{"formula": "WRh2Al", "sg": "P4/mmm, no. 123", "case": "+2% (100) biaxial strain", "xc": "LDA", "density of states within about 0.2 eV of the Fermi level [states/eV per atom]": 0.341, "mean Fermi velocity [10⁵ m/s]": 5.659, "energy relative to the unstrained cell [meV/atom]": 17.66, "mean in-plane stress, positive in tension [GPa]": 10.30}
{"formula": "Y6ScGaN8", "sg": "P2/m, no. 10", "case": "+1.5% (001) biaxial strain", "xc": "PBEsol", "remark": "doubtful: the gap is so narrow that the bands may be inverted", "mean electron mass [electron masses]": 0.19}